Simulation summary

detachment of the hexafluoroacetylacetonato ligand from Rh(hfac)(CO)<sub>2</sub> to form Rh(CO)<sub>2</sub> on Rh(211) (reactant and both products adsorbed), hfac: hexafluoroacetylacetonate; rev-vdW-DF2 (remark: DFT didn't follow the whole path); Rh-O distance in the transition state (breaking bond): 2.18 Å; magnitude of the transition state's imaginary frequency (rigid slab): 53 cm-1; net Bader charge on the adsorbate in the transition state: -0.93 e; zero-point correction to the forward barrier: -0.04 eV